Calculated properties

formula; space group; system; theory; formation energy [eV per atom]; observed
Mg₄ZnO₅; C2/m; -; DFT-HSE06; -2.52; -
MgPd₅Te; P4/mmm; -; DFT-r2SCAN; -0.47; -
CrTaO4; I41md; -; DFT-HSE06; -2.71; -
harmunite (monocalcium ferrite); -; -; r2SCAN+U+rVV10; -2.21; formation enthalpy = -1476.5 kJ/mol (298 K)
Sc₄O₅; I4/m; -; r2SCAN+rVV10; -3.54; -
Pr₁₇Dy₆YO₃₆; P1; -; DFT-r2SCAN; -3.68; -
Pd₃Cu; I4/mmm; -; DFT-r2SCAN; -0.06; -
Zn₈Al₁₅CrO₃₂; R3̄m; -; r2SCANh; -2.90; -
kotoite-type cadmium orthoborate; -; spin polarisation off; DFT-r2SCAN; -1.92; -
NiGa2O4; Imma; -; r2SCAN+U; -1.95; -
Zn₂HfO₄; P4₁22; -; DFT-r2SCAN; -2.49; -
Ca26CuF54; Immm; -; DFT-r2SCAN; -4.16; -
Sc3Te2Se; C2/m; -; r2SCAN+rVV10; -1.48; -
Ta5W; C2/m; -; DFT-PBEsol; -0.03; -
Cu₃TiO₆; C2/m; -; DFT-r2SCAN; -1.38; -
Ba₂NF; R3̄m; -; r2SCAN+rVV10; -2.03; -
Sc₃Zr₂N₄; C2/m; -; DFT-r2SCAN; -1.86; -
PaIr3; Pm-3m; -; r2SCAN+rVV10; -0.88; -
Fe₃NiAs₄; Pm; -; r2SCAN+rVV10; -0.16; -
Zr₂I₃Cl₃; Amm2; -; r2SCAN+rVV10; -1.59; -
rutile VO2; P42/mnm; -; DFT-r2SCAN; -2.62; formation enthalpy = -713 kJ/mol (tetragonal)
scheelite-type bismuth(III) arsenate; -; -; r2SCAN+rVV10; -1.50; BiAsO4 (phase not stated): formation enthalpy = -795.21 kJ/mol (298.15 K)
SiS₄O₁₄; P2₁/c; -; DFT-r2SCAN; -1.40; -
Pt₃In₂; P6₃/mmc; -; DFT-r2SCAN; -0.58; -
ytterbium tetraboride; P4/mbm; -; r2SCAN+rVV10; -0.60; -
Ag₂SiS₃; P2₁/c; -; r2SCAN+rVV10; -0.46; -
Ta₆Nb₅Rh; Immm; -; DFT-r2SCAN; -0.12; -
ErCoGa; Pnma; -; DFT-r2SCAN; -0.49; -
Sr₈Al₁₁NbO₂₄Se₂; P4̄; -; DFT-r2SCAN; -3.15; -
Th₃P₂Te; P3̄m1; -; DFT-r2SCAN; -1.60; -
Sr7ZnAl12O24Se2; R3m; -; DFT-HSE06; -3.01; -
Rb₂Pt₂Ge; I4/mmm; -; optB86b-vdW; -0.15; -